Computed values

Crystal; Symmetry; Case; measured; Functional; Remark; Result
LiMgVO4; No. 63; -; -; r2SCAN; -; magnetic moment 0.00 μB per atom
Nd4Ni3Ga; No. 25; -; -; r2SCAN; -; bulk modulus 63 GPa
SrCaTi2O6; No. 63; -; -; r2SCAN; -; "shear modulus 110 GPa; Young's modulus 276 GPa"
K2ZnF4; I4/mmm; -; -; HSE06; -; calculated least direct gap 8.23 eV
LaNbO4 (lanthanum niobate); No. 36; -; LaNbO4 (monoclinic, C2/c): density = 5.906 g/cm³ (powder, X-ray density, XRD unit cell); r2SCAN; -; "density 5.98 g/cm³; energy above competing phases 33 meV/atom; cohesive energy 7.01 eV/atom"
KPO2NH; No. 148; -; -; r2SCAN; -; "shear modulus 19 GPa; Young's modulus 49 GPa"
LiBi9Si6O26; No. 143; -; -; r2SCAN; -; "density 7.13 g/cm³; energy above competing phases 45 meV/atom; cohesive energy 5.04 eV/atom"
keithconnite (Pd20Te7); -; (0001) surface plane; -; r2SCAN; -; surface energy 0.85 J/m²
CaIn2Se4; R-3m; -; -; G0W0 with spin-orbit coupling; -; calculated band gap 1.20 eV
CsYCdSe3; No. 63; -; -; r2SCAN; -; "shear modulus 16 GPa; Young's modulus 39 GPa"
Ti5Al2Sn; No. 69; (100) surface plane; -; r2SCAN; -; surface energy 1.71 J/m²
orthorhombic perovskite praseodymium indate; -; (121) surface plane; -; r2SCAN; 4f levels left out; ionization energy 6.06 eV
Na3AlTe3; No. 14; -; -; HSE06; -; "calculated least direct gap 2.99 eV; calculated band gap with spin-orbit coupling 2.76 eV"
Li3As; P63/mmc; -; -; PBEsol; -; "shear modulus 32 GPa; Young's modulus 73 GPa"
Cd8Zn3IrTe12; No. 1; -; -; r2SCAN+rVV10; -; volume 32.2 Å³ per atom
CaAl2Si2-type BaMg2As2; -; -; -; HSE06; -; "calculated least direct gap 2.16 eV; calculated band gap with spin-orbit coupling 1.56 eV"
Ti5TaC3; P-3m1; -; -; r2SCAN; -; volume 13.4 Å³ per atom
GdVO3; Pnma; -; -; r2SCAN+U; -; bulk modulus 194 GPa
Sn8Nb7O24(PO4); No. 8; -; -; r2SCANh; -; "calculated least direct gap 2.59 eV; calculated band gap with spin-orbit coupling 2.55 eV; density 5.57 g/cm³; energy above competing phases 124 meV/atom"
ScAg2In; No. 225; -; -; r2SCAN+rVV10; -; bulk modulus 101 GPa
La2Ni4ZnSi3; No. 115; (103) surface plane, ISPIN = 1; -; r2SCAN; -; surface energy 1.32 J/m²
Cr3Ni7; C2/m; (100) surface; -; r2SCAN; -; work function 4.03 eV
SrTi5O11; P21/c; -; -; r2SCAN; -; "shear modulus 70 GPa; Young's modulus 177 GPa"
ZnSnF4; No. 5; -; -; rev-vdW-DF2; -; "density 4.90 g/cm³; energy above competing phases 33 meV/atom"
Mg4Al3Cr4AsS16; No. 10; -; -; r2SCAN; -; calculated band gap 1.13 eV
Sr3WO6 (tristrontium tungstate); No. 148; (0001) surface plane; -; r2SCAN+rVV10; may be polar; surface energy 1.65 J/m²
B2 cobalt aluminide; -; -; Young's modulus = 300 GPa; r2SCAN; -; "shear modulus 137 GPa; Young's modulus 327 GPa"
α-WB; I41/amd; (001) surface, slab: large; -; RPBE; -; "adsorption energy of H by RPBE -0.41 eV; adsorption energy of OH by RPBE -0.219 eV; adsorption energy of H less that of OH by RPBE -0.19 eV"
KNaSiF6 (potassium sodium hexafluorosilicate); No. 62; -; -; r2SCAN+rVV10, averaged at 300 K; -; mean hole mass 9.09 mₑ
ZrSnO3; R-3; As on Zr's site; -; the study of a defect in HSE06 (with r2SCAN+rVV10's lattice and size correction); -; "defect's acceptor level by HSE06, above the valence-band top 1.04 eV; defect's deepest level by HSE06, from the nearer band edge 1.04 eV; As's donor level below the conduction-band bottom, by HSE06 1.94 eV"
SrTeO4 (strontium tellurate); No. 60; (010) surface plane; -; r2SCAN; -; ionization energy 5.68 eV
Sm2PdGa3; Cm; -; -; r2SCAN; -; volume 20.7 Å³ per atom